Simulation summary

Compound, Space group, System, Theory, Remark, Result
HfZr2NbO8, "P-4m2, #115", "-3% biaxial strain in the (110) plane, other dimensions held", DFT-PBEsol, -, strain energy 32.89 meV per atom; ⟨σ∥⟩ (tension positive) -17.23 GPa
perovskite-type rubidium niobate, "Amm2, #38", -1.5% biaxial strain in the (001) plane, DFT-PBE, -, strain energy 5.406 meV per atom; ⟨σ∥⟩ (tension positive) -3.889 GPa
rutile VO2, P42/mnm, "+2.25% biaxial strain in the (110) plane, other dimensions held", CHGNet 0.3.0 (machine-learned potential), doubtful: it relaxed to a cell whose proportions differ from the given one's by over 8%, strain energy 16.29 meV per atom; ⟨σ∥⟩ (tension positive) 11.89 GPa
carbon, "Fmmm, #69", -1% uniaxial strain along [100], GFN1-xTB (tight binding), -, strain energy 2.888 meV per atom; applied uniaxial stress (σ > 0 for tension) -10.87 GPa
InFe3O6, "R3, #146", +1.5% biaxial strain in the (0001) plane, PET-OMat-S (machine-learned potential), -, strain energy 5.143 meV per atom; ⟨σ∥⟩ (tension positive) 4.840 GPa
4H-zinc sulfide, "P6_3mc, #186", "-2.25% biaxial strain in the (0001) plane, other dimensions held", PET-OMat-S (machine-learned potential), -, strain energy 11.28 meV per atom; ⟨σ∥⟩ (tension positive) -4.152 GPa
ordered Sn0.5Ge0.5O2, "P-42_1m, #113", +2.25% shear strain between [100] and [001], PET-OMat-S (machine-learned potential), -, strain energy 1.733 meV per atom; shear stress τ 2.205 GPa
NbCrSe2, "P-6m2, #187", "+2% biaxial strain in the (10-10) plane, other dimensions held", MACE-MPA-0 (machine-learned potential), not the ground state, strain energy 12.30 meV per atom; ⟨σ∥⟩ (tension positive) 4.193 GPa